{"compound": "Zr3SnS8", "system": "sheet", "method": "r2SCAN meta-GGA", "ionization potential [eV]": 6.9}
{"compound": "hexagonal WMoP2Br2", "space_group": "P-6m2", "method": "rev-vdW-DF2", "volume [Å³ per atom]": 19}
{"compound": "CdHgBr2I2", "space_group": "P-4m2", "method": "optB88-vdW", "mean electron effective mass [electron masses]": 0.25}
{"compound": "monoclinic K2SnGeCl6", "space_group": "Pm", "system": "+1.5% (100) biaxial strain", "method": "r2SCAN meta-GGA", "volume [Å³ per atom]": 31}